At the DFT (r2SCAN) level, C6 Cs2 Mn1 N6 Y1 (#225) shows a magnetization M of 0.00 μ_B/atom.
According to DFT (r2SCAN), La2 O4 (#12) has a magnetization M of 0.00 μ_B/atom.
According to DFT (r2SCAN), Ba6 Cu3 Y1 (#164) has a magnetization M of 0.03 μ_B/atom.
At the DFT (r2SCAN) level, Na1 Pd2 Te3 (#164) shows a magnetization M of 0.00 μ_B/atom.
At the DFT-PBE level, Bi3 Cs2 Na1 (#194) shows a magnetization M of 0.00 μ_B/atom.
At the DFT (r2SCAN) level, VTcB (Cmcm) shows a magnetization M of 0.00 μ_B/atom.
According to DFT (r2SCAN), Lu4Fe3O12 (C2/m) has a magnetization M of 0.00 μ_B/atom.
At the DFT (r2SCAN) level, BTO (BaTiO3) (#186) shows a magnetization M of 0.00 μ_B/atom.
At the DFT-PBE level, Hf7 N2 O11 (#1) shows a magnetization M of 0.00 μ_B/atom.
According to hybrid DFT (HSE06), strontium carbonate (SrCO3) (#11) has a magnetization M of 0.00 μ_B/atom.
According to r2SCAN+rVV10, Be1 Cl1 H1 (#36) has a magnetization M of 0.00 μ_B/atom.
According to hybrid DFT (HSE06), F2 N1 Nb1 (#99) has a magnetization M of 0.00 μ_B/atom.